DFT results

| Formula | System | Functional | Remark | Highest harmonic wavenumber of H [cm-1] | Bader charge of H [e] |
|---|---|---|---|---|---|
| a-Ga-Sn-Zn-O (Ga:Sn:Zn = 1:2:4) containing an H_i defect | q = -1, H–Zn = 1.73 Å, H–Sn = 1.86 Å, nearest O at 2.39 Å from H | r²SCAN | a learned potential made the glass; this method's wavenumbers just missed their lab check | 1362 | -0.39 |
| one H atom captured in an O vacancy in a-InGaSnO_x (In:Ga:Sn = 4:1:1) | charge +1, H coordinated by 2 In (1.91 Å, 1.99 Å), nearest-neighbour O of H at 2.48 Å | r²SCAN | a learned potential made the glass; this method's wavenumbers just missed their lab check | 1214 | -0.43 |
| an O vacancy holding one H in amorphous In-Si oxide (In:Si = 5:1) | charge +1, with H bonded to In at 1.77 Å, In at 2.09 Å, and 2.54 Å from the nearest O | r²SCAN | a learned potential made the glass; this method's wavenumbers just missed their lab check | 1631 | -0.39 |
| an O vacancy holding one H in amorphous In-Ta oxide (In:Ta = 5:1) | charge -1, with H bonded to In at 1.90 Å, In at 2.02 Å, and 2.55 Å from the nearest O | r²SCAN | a learned potential made the glass; this method's wavenumbers just missed their lab check | 1359 | -0.49 |